crystal & space group & system & theory & remark & electron band mass [m_0] \\
\hline
LaAlWO$_6$ & P312 & - & SCAN+rVV10 & - & 1.21 \\
Ba$_2$SiSe$_3$S & P2$_1$ & - & r2SCAN meta-GGA & doubtful & 0.62 \\
Rb$_2$CdFCl$_3$ & Immm & - & r2SCAN meta-GGA & - & 0.48 \\
Al$_2$SiS & I-42d & - & SCAN+rVV10 & - & 0.34 \\
Hf$_2$TiS$_5$Se & Cm & - & SCAN+rVV10 & doubtful & 0.67 \\
magnesium iodide & P3m1 & two-dimensional crystal, 1 monolayer & HSEsol & - & 0.37 \\
Cs$_2$K$_2$SnGeF$_{12}$ & C2 & - & DFT (PBEsol) & - & 0.85 \\
Sr$_6$As$_2$PAt$_3$ & C2/m & - & DFT (PBEsol) & doubtful: two programs disagree under PBEsol & 0.17 \\
HfTi$_2$SiO$_8$ & Cmm2 & - & rMS-RPBEl & - & 1.29 \\
La2SeS3 & Pc & - & r2SCAN meta-GGA & - & 0.42 \\
MgPtO$_3$ & R3c & - & BEEF-vdW & - & 1.87 \\
Hf2ZrS3Se3 & P31m & - & HSEsol+SOC & - & 0.55 \\